Computed values

CdCN$_{2}$ (No. 166), under biaxial strain of +1.6% in the (11$\bar{2}$0) plane
functional: SevenNet-l3i5+D3(BJ) (machine-learned potential)
ΔE vs. the undeformed cell: 3.336 meV per atom
⟨σ$_{∥}$⟩ (tension positive): 2.495 GPa

Ta2Mo3 (R-3m)
functional: r2SCAN
ρ$_{calc}$: 13.10 g cm⁻³
average nearest-neighbour interatomic distance: 2.738 Å
cell parameter a: 4.512 Å
lattice constant c: 14.01 Å
average distance from the Ta site to its 14 nearest neighbors: 2.959 Å

Al$_{3}$BN$_{2}$Sb$_{2}$ (No. 156)
functional: HISS
D(E) averaged from about 0.2 eV below to about 0.2 eV above E$_{F}$: 0.144 states/eV per atom

Al$_{2}$NP (No. 160)
functional: r2SCAN
lowest optical-branch frequency at the BZ center (negative for an imaginary mode): 86.98 cm-1

Al6TeO12 (R-3)
functional: LDA+U
directionally averaged hole effective mass (harmonic mean): 1.120 m₀

GaAlB2N4 (Pm)
functional: r2SCAN
remark: doubtful
effective mass of electrons: 0.77 m₀

Ba$_{2}$HgO$_{2}$Br$_{2}$ (No. 12)
functional: PBEsol
volume: 25.6 A^3/atom

Mg3HgZn4S8 (P3m1)
functional: PBEsol
elastic stiffness constant C$_{13}$: 45.21 GPa
elastic stiffness constant C$_{33}$: 117.7 GPa
elastic stiffness constant C$_{44}$: 18.50 GPa
VRH Poisson's ratio: 0.346
longitudinal acoustic velocity (polycrystalline average): 4.992 km s⁻¹
speed of sound (shear waves, polycrystal): 2.423 km s⁻¹